rev-vdW-DF2 run on SiMe3(NMe2) adsorbed on Cu(100), with half a layer of Cl in fourfold hollows (c(2×2)), coverage 0.99 per nm², intact (remark: not checked against measurements) finished: electronic adsorption energy ΔE_ads, exothermic negative = -0.56 eV